Calculated properties

## amorphous InGaZnO4 of low density (4.75 g/cm³), O atom (bonded to 2 In and 2 Zn at 2.00 to 2.25 Å), defect-free, quenched sample 5
DFT (r2SCAN) results
remark: such values missed their lab check; a learned potential made the glass
¹⁷O NMR quadrupolar coupling parameter C_Q: -1.91 MHz
quadrupole asymmetry parameter η: 0.53

## bulk crystalline LaF3 (P-3c1), etch reaction LaF3(s) + HBr(g) → LaF2Br(g) + HF(g)
HSE06-D3(BJ)//r²SCAN+rVV10 results
remark: only r2SCAN+rVV10 has a lab check's verdict
energy of the overall reaction per atom removed: 4.25 eV

## Cl⁻ formation from gaseous TaOCl2 by electron-induced ion-pair dissociation, leaving TaOCl⁺
r²SCAN-D4//ωB97X-D3(BJ) results
remark: not checked against measurements
0 K thermochemical threshold energy: 9.66 eV

## a-InGaZnO (In:Ga:Zn = 2:1:2), In atom (bonded to 6 O; to 5 O without the defect; 3.49 Å from the defect) at an O vacancy (charge 0; the missing O was bonded to 2 Ga and 1 Zn; nearest metals Ga at 1.4 Å, Ga at 1.7 Å, Zn at 2.0 Å, Zn at 3.0 Å and In at 3.2 Å)
HSE06 on r²SCAN geometries results
remark: such values missed their lab check, which had only other elements; a learned potential made the glass
¹¹⁵In NQCC (C_Q): -153 MHz

## clean m-HfO2(-111), Cl atom (bonded to Hf of the surface) of reacted Si2Cl6 (split into Cl4Si2 (on Hf and O) and 2 × Cl (on Hf)), coverage 0.76 × 10¹⁴ cm⁻²
PBEsol ΔSCF on r²SCAN+rVV10 geometries results
remark: not checked against measurements; other products may be lower
Cl 2p3/2 core-level shift with respect to Si-bound Cl in gaseous Si2Cl6: -3.28 eV

## methylated a-SiO2 slab modeling SiOCH, bearing 2.8 Si-CH3 groups and 1.4 OH groups per nm², (1-ethyl-1,4-cyclohexadiene)(ethylbenzene)ruthenium adsorbed on a full inhibitor layer of butylphosphonic acid (bound by BuPO3H2 + OH* → PC4H10O3* + H2O; 0.7 per nm²), 1.45 nm² surface unit cell, gas-phase pressure of 10 Pa
transition-state theory on HSE06-D3(BJ)//r²SCAN+rVV10 results
remark: not checked against measurements; one patch of a glass that a learned potential made; the slab may have a lower form; with estimated vibrations
log10 of the equilibrium fractional coverage by the intact molecule at 250 °C, ignoring reactions: -6.1

## ZrSi2 (Cmcm), interstitial H
PBEsol + defect scattering theory results
remark: not checked against measurements
Tr(Δρ0)/(3c) (c → 0): 3.76 μΩ cm per at.%

## Cl atom loss from gaseous SiCl3(OCH2CF3) to form SiCl2(OCH2CF3)
PBE0-D3(BJ)//ωB97X-D3(BJ) results
remark: not checked against measurements
BDE at 0 K: 4.67 eV

## gaseous tin tetrafluoride (SnF4), F atom (bonded to Sn; one of 4 alike), isolated molecule
HSE06 ΔSCF on r²SCAN+rVV10 geometries results
EB(F 1s) (E_vac = 0, calibrated to one experimental line): 692.90 eV
F 1s core-level shift with respect to H-bound F in gaseous HF: -1.41 eV

## Ti2ReB2 (#127), r²SCAN geometry
LAK results
Sharvin conductance per unit area through the (001) plane: 0.585 ×10¹⁵ S/m²
Sharvin conductance per unit area through the (100) plane: 0.325 ×10¹⁵ S/m²
Sharvin conductance per unit area through the (110) plane: 0.308 ×10¹⁵ S/m²
Sharvin conductance per unit area through the (101) plane: 0.525 ×10¹⁵ S/m²
Sharvin conductance per unit area through the (111) plane: 0.482 ×10¹⁵ S/m²

## Si(001)–HfSiO4 interface, O atom (bonded to 3 Hf at 2.02 to 2.33 Å; 2.8 Å into the amorphous HfSiO4 from the interface) in a stack
r²SCAN ΔSCF on HSE06 geometries results
remark: atoms' shifts narrowly missed their lab check; one small model of the interface
O 1s binding energy shift relative to the average inside the amorphous HfSiO4: -1.06 eV

## clean (0001) surface of ruthenium, reaction [C2H3O2]* + Ru(tmm)(CO)3 → [C2H3O2]Ru(tmm)(CO)2* + CO (Ru(tmm)(CO)3 = tricarbonyl(trimethylenemethane)ruthenium) at a full inhibitor layer of acetic acid (bound by AcOH → C2H3O2* + ½ H2; 7.6 per nm²), lateral cell area: 1.57 nm²
r²SCAN+rVV10 results
remark: an unconfirmed saddle
transition-state Ru–O distance (reacting atoms): 2.68 Å
transition-state Ru–C distance (reacting atoms): 2.69 Å

## cadmium sulfide (CdS) (#186), growth-type intrinsic stacking fault (I1) on (0001), compressed by 3% perpendicular to the plane, with the work term for that constant stress included
LDA on r²SCAN geometries results
remark: not checked against measurements
planar fault energy: 2.8 mJ/m²

## F-covered Si(110) with one adatom bound to each topmost Si, etch step (*Si)SiF3 → *SiF + SiF2(g) (SiF2 leaving; once the site has reacted with 2 F2), periodic slab with a lateral area of 1.25 nm²
rev-vdW-DF2//r²SCAN+rVV10 results
remark: r2SCAN+rVV10 missed its lab check on barriers
energy barrier: 1.33 eV

## titanium disilicide (TiSi2) (#70), V_Ti–F complex, F with 1 Si and 1 Ti neighbors, including Ti vacancy formation, chemical potentials from gaseous F2 for F and the pure element for Ti
r²SCAN+rVV10 on rescaled r²SCAN geometries results
remark: not checked against measurements
heat of solution without zero-point correction: 2.21 eV
dissolution energy with r2SCAN zero-point correction: 2.23 eV

## amorphous Ga2O3, O atom (bonded to 3 Ga at 1.86 to 1.94 Å) (the 3rd highest in coupling of 3 such), defect-free, quenched sample 2
HSE06 on r²SCAN geometries results
remark: such values missed their lab check; a learned potential made the glass
¹⁷O NMR quadrupolar coupling parameter C_Q: 5.88 MHz

## aqueous [Ni(C8H4O4)(H2O)5] complex, octahedral, triplet, ligand bound by 1 carboxyl O; ligand, in any protonation state: phthalate
ωB97M-V/SMD//B3LYP-D4 with 12 explicit outer waters results
summed IAO partial charge of the outer waters: 0.04 e

## hydrogenated amorphous silicon carbon nitride (SiCN:H) with 21 at.% H (model composition Si46N32C26H28), reaction Si-N + H2O → Si-OH + H-N of one molecule with one Si-N bond, single representative site, d(Si–N) = 1.79 Å, attacked Si coordination: 3 N + 1 C, leaving N coordination: 3 Si, ∠Si–N–Si = 116° and 120° to the breaking bond
r²SCAN on r²SCAN+rVV10 geometries results
remark: not checked against measurements; the glass is a bond-switching model; this glass's gap and easiest reactions may be those of defects
encounter complex energy relative to the infinitely separated molecule and glass: -0.34 eV

## Na-In co-doped wurtzite ZnO with 4.17% Na and 4.17% In on the cation sites, relaxed lattice parameters and positions (zero stress), one Zn44Na2In2O48 SQS, no configurational averaging
r²SCAN+rVV10 results
effective coordination number of oxygen: 3.9
mean bond length at O sites: 1.975 Å

## pristine molybdenum (110) substrate, surface Mo atom (bonded to 10 Mo, and to 2 C and Co of the adsorbate; 0.1 Å below the adsorbate-free surface's top heavy atom) beside intact adsorbed CoCp(CO)2, coverage 0.89 × 10¹⁴ cm⁻²
RPBE ΔSCF on r²SCAN+rVV10 geometries results
remark: its lab check passed, but had no case like this
Mo 3d5/2 BE (vs. EF, one-point calibration to experiment): 227.49 eV
XPS chemical shift of Mo 3d5/2 from the substrate component: -0.40 eV

## a-C:H with a hydrogen content of 36 at.% (simulation cell C96H54), reaction C=C + HF → C(F)-CH of one molecule with one C=C bond, at one 1.37 Å bond picked for a low product, with the attacked C bonded to 1 H and 2 C, and the double bond's other C to 3 C at angles of 108° and 127° to the bond, with the molecule beside it, before it reacts
r²SCAN+rVV10 results
remark: the glass is a bond-switching model
atoms-in-molecules (AIM) charge on the C undergoing attack: -0.10 e
Bader charge of the double bond's other C: 0.04 e
Bader charge on the F atom of the molecule: -0.78 e
Bader charge on the transferred H atom: 0.73 e

## Be-doped polar orthorhombic Hf0.5Zr0.5O2 (Pca2₁) with Be on 3.12% of cation sites and charge-compensating vacancies on 1.56% of O sites, (111) epitaxial film, -2% biaxial strain, alloy modeled by one Zr16Hf15BeO63 SQS
r²SCAN+rVV10 results
volume per cation: 32.79 Å3
average polar distortion amplitude per anion, measured from the fluorite positions: 0.262 Å
mean in-plane stress (tensile positive): -6.6 GPa

## reaction Ni(EtCp)* → Ni(cyclo[C(CHCH3)CHCHCHCH])* + H* on Si-terminated NiSi2(111)
harmonic transition-state theory on r²SCAN+rVV10//rev-vdW-DF2 results
remark: the same calculation in rev-vdW-DF2 missed its lab check on barriers; a bond is so stretched that an adsorbate may be little more than its pieces
log₁₀(k_−1/s⁻¹), reverse step, per site with θ = 1 for each reacting adsorbate, T = 300 °C: 3.7

## interstitial Cs atom in organosilicate glass (SiCOH) with 25% CH2 bridges, electron chemical potential at midgap
HSE06 on r²SCAN geometries results
remark: not checked against measurements; the glass is a bond-switching model
energetically favoured charge state: 1 e